DFT results

| Crystal | Symmetry | Case | Method | Theoretical band gap [eV] |
|---|---|---|---|---|
| hexagonal La4PdCuZn2 | #187 | - | HSE03 | 0.00 |
| SrCa2Ni9 | R-3m | - | OFR2 | 0.00 |
| cubic Zn2La | #227 | - | DFT (PBEsol) | 0.00 |
| La2STeH2 | P-3m1 | +2% uniaxial strain along [1-100] | HSE06 hybrid DFT | 2.49 |
| Li2GaMnSe4 | P2/m | spins ferromagnetic | HSE06 hybrid DFT | 0.00 |
| tetragonal Mg3SeTe2 | #119 | - | HSE06 hybrid DFT | 3.02 |
| Cu3Al5 | C2/m | - | r2SCAN meta-GGA | 0.00 |
| monoclinic Au2In | #12 | - | r2SCAN-L | 0.00 |
| L12 Pt3Ag | - | - | HSEsol | 0.00 |
| tetragonal In9SnBi2 | #123 | - | MGGAC | 0.00 |
| tetragonal In2AsP | #123 | +0.75% shear, axes [001] and [110] | HSE06 hybrid DFT | 0.00 |
| orthorhombic SrYMg4Pt2 | #38 | -1% [100] uniaxial strain | r2SCAN+SOC | 0.00 |